DFT results

MnNi2In3 [P4/mmm, tetragonal], at 3 GPa / HSE06 hybrid DFT / calculated band gap: 0.0 eV
C2F6O [P21/m] / evGW0@r2SCAN / calculated band gap: 10.5 eV
Pd2AgS4 [P2/m, monoclinic] / r2SCANh / calculated band gap: 0.6 eV
Pb2CSn [Ama2, orthorhombic] / rev-vdW-DF2 / calculated band gap: 0.0 eV